First-principles data

amorphous In-Sb oxide (In:Sb = 5:1) was studied in HISS (remark: a learned potential made the glass; not checked against measurements; larger cells give narrower gaps), where its calculated band gap counting localized tail states as band states equals 2.99 eV.
A C atom (in C7H5CoO2; bonded to O and Co) of reacted CoCp(CO)2 (inserted into a surface Si-Si bond) on silicon (100) surface in the 2×1 reconstruction with one fluorine atom bonded to each dimer atom (at a coverage of 0.85/nm²) was studied in r2SCAN ΔSCF on r2SCAN+rVV10 geometries (remark: not checked against measurements; other products may be lower; less sure, as electrons probably drifted into a level that the hole pulls down), where its core-level C 1s binding-energy shift (relative to C bonded to O and Co in gaseous CoCp(CO)2) equals -0.52 eV and its final-state (screening) part of the C 1s shift (relative to C bonded to O and Co in gaseous CoCp(CO)2) equals -1.59 eV.
Within r2SCAN+rVV10, a free-standing (111) film of 5 cation layers cut from polar orthorhombic (Pca21) Hf0.5Zr0.5O2 (polar axis c, Hf and Zr in alternate planes, with 3 H2O taken up on each face per 45 Å² cell) (remark: not checked against measurements) is found to have an effective CN in cation plane 1, counted from the surface toward which the polarization points of 6.2, an effective CN in cation plane 2, counted from the surface toward which the polarization points of 6.4, an effective CN in cation plane 3, counted from the surface toward which the polarization points of 6.6, an effective CN in cation plane 4, counted from the surface toward which the polarization points of 6.6 and an effective CN in cation plane 5, counted from the surface toward which the polarization points of 6.6.
Interstitial F diffusion in RhAl in Pm$\bar{3}$m, No. 221 was studied in r2SCAN+rVV10 + harmonic transition-state theory on rescaled r2SCAN geometries and vibrations (remark: not checked against measurements; most of the impurity would be trapped at vacancies, so a measured diffusivity would be lower), where its log10 diffusivity (m²/s, T = 100 °C) equals -14.9, its log10 diffusivity (m²/s, T = 400 °C) equals -11.2, its log10 diffusivity (m²/s, T = 800 °C) equals -9.4, its apparent activation energy of the diffusion coefficient at 400 °C equals 0.62 eV and its base-10 logarithm of the Arrhenius prefactor for diffusion in m²/s at 400 °C equals -6.5.
The reaction [C4H7O]* + Hf(NEtMe)4 → NEtMe* + [C4H7O]Hf(NEtMe)3* (Hf(NEtMe)4 = tetrakis(ethylmethylamido)hafnium) at a full inhibitor layer of butanal (bound by butanal → C4H7O* + ½ H2; 3.8 per nm²), less one molecule per cell, on clean ruthenium (0001) surface (lateral cell area: 1.57 nm²) was studied in r2SCAN+rVV10, where its Bader charge of the reacting Ru atom at the transition state equals 0.22 e, its Bader charge of the reacting O atom at the transition state equals -1.24 e, its Bader charge of the reacting Hf atom at the transition state equals 2.45 e and its Bader charge of the reacting N atom at the transition state equals -1.10 e.
a Si dangling bond (backed by two N and one O) near the interface of Si4O5N2 on Si(001) (1.9 Å into the amorphous Si4O5N2 from interface 1) was studied in DFT (r2SCAN) (remark: one site in one model; one charge is only metastable; the same calculation in HSE06 missed its lab check), where its thermodynamic transition level ε(0/-1) relative to the Si valence band maximum equals 1.36 eV.
rutile TiO2 with 2 Ga for Ti and 1 O vacancy in 24 formula units (lowest arrangement found, stress-free, space group Amm2, the ideal rutile cell's axes a ≤ b) was studied in DFT-PBEsol (remark: the same calculation in r2SCAN+rVV10 missed its lab check; its symmetry isn't settled; undoped rutile TiO2 comes out much too soft), where its soft phonon frequency for polarization along a equals 57 cm⁻¹, its ω$_{soft}$ (E ∥ b) equals 57 cm⁻¹, its soft TO mode frequency for E ∥ c equals 7 cm⁻¹, its fraction of the a-axis ionic permittivity due to the soft mode equals 0.23, its fractional soft-mode contribution to ε$_{ion}$ along b equals 0.23 and its fraction of the c-axis ionic permittivity due to the soft mode equals 0.72.
the dissociation of adsorbed CH$_{3}$C(C)CH$_{2}$ into adsorbed CH$_{3}$C(C)CH and H on Rh(111) was studied in harmonic transition-state theory on optB88-vdW//rev-vdW-DF2 (remark: the same calculation in rev-vdW-DF2 missed its lab check on barriers), where its log10(k$_{1}$/s⁻¹), forward step, T = 200 °C equals 7.6, its log10(k$_{1}$/s⁻¹), forward step, T = 300 °C equals 8.6, its log10(k$_{1}$/s⁻¹), forward step, T = 400 °C equals 9.3 and its log₁₀(k_−1/s⁻¹), reverse step, per site with θ = 1 for each reacting adsorbate, T = 300 °C equals 8.2.
polar orthorhombic (Pca21) HfO$_{2}$ with Sr on 6.25% of the cation sites and compensating vacancies on 3.12% of the O sites (stress-free, one Hf$_{30}$Sr$_{2}$O$_{62}$ SQS, homogeneous ferroelectric reversal, oxygen shifting across the cation planes via the Pbcm phase) was studied in DFT (LDA) (remark: not checked against measurements), where its polarization reversal barrier equals 142.0 meV per formula unit, its reaction energy of polarization switching, E$_{final}$ − E$_{initial}$, without dopant rearrangement equals -0.1 meV per formula unit and its P$_{sp}$ (half the switching charge along c) equals 63.0 μC/cm2.
Within optB88-vdW//rev-vdW-DF2, SiCl$_{2}$F$_{2}$ adspecies on the Si-terminated (011) surface of PtSi (cell axes b < a < c) (remark: the same calculation in rev-vdW-DF2 missed its lab check on binding energies) is found to have a ΔG$_{ads}$ (harmonic approximation, 200 °C, 10 Pa) of 0.77 eV, a ΔG$_{ads}$ (harmonic approximation, 300 °C, 10 Pa) of 1.00 eV and a ΔG$_{ads}$ (harmonic approximation, 400 °C, 10 Pa) of 1.24 eV.
A Ga atom (bonded to 4 O; 3.95 Å from the defect) at interstitial H (charge +1; as a hydroxyl; nearest metals Ga at 2.5 Å, Ga at 2.6 Å, In at 2.6 Å, Ga at 2.9 Å and Zn at 3.1 Å) in amorphous form of InGaZnO$_{4}$ was studied in LAK on r2SCAN geometries (remark: such values missed their lab check; a learned potential made the glass), where its ⁷¹Ga QCC (C_Q) equals 22.9 MHz.
A Ga atom (bonded to 4 O at 1.84 to 1.93 Å) in amorphous In-Ga-Zn oxide (In:Ga:Zn = 1:3:6) (defect-free, quenched sample 3) was studied in HSE06 on r2SCAN geometries (remark: such values missed their lab check; a learned potential made the glass), where its ⁷¹Ga QCC (C_Q) equals 18.9 MHz.
Within B2GP-PLYP-D3(BJ)//ωB97X-D3(BJ), gaseous As(OMe)3 (name: trimethoxyarsine) (remark: not checked against measurements) is found to have an ionization energy without geometry relaxation of 9.66 eV and an adiabatic ionization potential of 8.91 eV.
Within optB88-vdW//rev-vdW-DF2, the reaction 2 RuSi(s) + RuO4(g) → 2 SiO2(s) + 3 Ru(s) (remark: this method missed its lab check, putting depositions too far uphill) is found to have a ΔE$_{elec}$ of reaction of -12.42 eV, a reaction free energy ΔG(T = 200 °C, p$_{i}$ = 1 bar for each gas) of -11.20 eV, a reaction free energy ΔG(T = 300 °C, p$_{i}$ = 1 bar for each gas) of -10.97 eV and a reaction free energy ΔG(T = 400 °C, p$_{i}$ = 1 bar for each gas) of -10.75 eV.
the 180° (100) wall between ferroelectric domains of Pca21 orthorhombic Hf$_{0.5}$Zr$_{0.5}$O$_{2}$ (with the tetragonal pattern reversed and the polar layers in register, cations ordered in planes that alternate along c) was studied in LDA on r2SCAN+rVV10 geometries (remark: not checked against measurements), where its DW energy equals 262.9 mJ/m² and its barrier for the whole wall to move one step, with oxygen staying in its cation tetrahedron equals 864.3 mJ/m².
Within PBEsol on r2SCAN geometries, Mg at an Ti site in a-Ti$_{42}$C$_{17}$N$_{41}$ (averaged over sites) (remark: not checked against measurements; a learned potential made the glass) is found to have a substitution energy with bulk Mg and bulk Ti as reference states of 2.32 eV.